Computed values

compound & symmetry & functional & E_form [eV/atom] & observed \\
\hline
Ti3CTe & I4/mcm & r2SCAN+rVV10 & -0.61 & - \\
zinc-blende lithium iodide & - & r2SCAN & -1.39 & LiI (cubic, Fm-3m): formation enthalpy = -270.3 kJ/mol (298 K) \\
NiSc2SbO6 & R-3 & r2SCAN+U+rVV10 & -2.64 & - \\
InCr2W2O3F9 & R32 & r2SCANh & -2.40 & - \\